DFT results

ordered Ta0.5Nb0.5As0.5P0.5 (space group #44), (010) face, thickness t = 6.8 Å | GGA-PBEsol (remark: doubtful) | density of states within about 0.2 eV of the Fermi level 0.470 states/eV per atom
InGa3Al2N6 (space group #156), neutral Al_{Ga} (site 1 of 3), pure-element reservoirs, 36-atom supercell | GGA-PBE | defect formation energy -1.83 eV
Cd2ZnTe3 (space group #36), (110) face, thickness t = 8.8 Å | MACE-MPA-0 (machine-learned potential) | surface energy 0.14 J/m2
AlInO3 (space group #194), (10-10) face, thickness t = 11.4 Å | GGA-PBE | ionization energy 5.56 eV
AlAs, film with its surfaces parallel to the (110) planes, ca. 14 Å thick, outermost arsenic exchanged for antimony | HSE | electron affinity 4.21 eV
HfSTe, neutral V_{Hf} in a sheet, pure-element reservoirs, 36-atom supercell | RPBE (remark: doubtful: it includes the strain energy of another functional's geometry) | defect formation energy 3.62 eV
ordered Ge0.8Sn0.1Si0.1 (space group #8) | GGA-PBEsol | volume 23.6 Å³/atom
GaAl2AsSb2 (space group #8) | GGA-PBE | theoretical widest gap near the Fermi level 0.560 eV | theoretical gap between filled and empty levels 0.560 eV